Simulation summary

## L11 CuNi(10-10) surface (R-3m), thickness t = 3.6 Å
DFT-PBE results
total magnetic moment per atom: 0.3 μ_B/atom

## titanium monosilicide (TiSi), (001)-oriented film, ≈10 Å thick, Si → Al substitution at the outermost Si sites
AM05 results
total magnetic moment per atom: 0.1 μ_B/atom

## MnFe2 (P-3m1)
DFT-PBEsol results
total magnetic moment per atom: 1.7 μ_B/atom

## CoAg (R-3m)
DFT-PBEsol results
total magnetic moment per atom: 0.8 μ_B/atom

## NiPd, (100)-oriented film, approximately 13 Å thick, {111} in cubic notation, with gold replacing the outermost palladium
DFT-PBE results
total magnetic moment per atom: 0.5 μ_B/atom

## hcp nickel(0001) surface, thickness t = 8.2 Å
DFT (LDA) results
total magnetic moment per atom: 0.6 μ_B/atom

## CuAl2-type chromium diantimonide(101) surface, thickness t = 8.5 Å
DFT-r2SCAN results
total magnetic moment per atom: 1.0 μ_B/atom

## monoclinic FeNi(100) surface (C2/m), thickness t = 8.2 Å
DFT (LDA) results
total magnetic moment per atom: 1.7 μ_B/atom

## tetragonal Al$_2$CoMn (P4/mmm)
revPBE results
total magnetic moment per atom: 0.4 μ_B/atom

## CaZnMn4Se8 (F-43m)
DFT-r2SCAN results
remark: not the ground state
total magnetic moment per atom: 1.1 μ_B/atom

## Ni2In-type NiMnGe
DFT-PBE results
total magnetic moment per atom: 1.0 μ_B/atom

## zircon dysprosium vanadate
HSEsol results
total magnetic moment per atom: 0.8 μ_B/atom